Computed values

With r2SCAN+U, we obtain for NiFe4Ti3O12 (space group No. 1) a formation energy of -2.31 eV/atom.
Calculations on GdCoSi2 (space group No. 63) with DFT (PBE) yield a formation energy of -0.78 eV/atom.
Calculations on PbMnTeO6 (space group No. 149) with r2SCAN+rVV10 yield a formation energy of -1.57 eV/atom.
Calculations on TaON (space group No. 29) (NM calculation) with DFT (PBE) yield a formation energy of -1.84 eV/atom.